1. Si(100)-(2×1), with one H on each dimer atom, etch step (*Ge)(*Si)(*SiH)SiH + HCl(g) → (*Ge)(*Si)SiHCl + *SiH2 (HCl breaking the Si-Si dimer bond; Ge in place of one of the site's Si neighbours), 1.18 nm² cell: r²SCAN+rVV10 d(Si–Cl) of the new bond in the product 2.07 angstrom, d(Si–H) of the new bond in the product 1.48 angstrom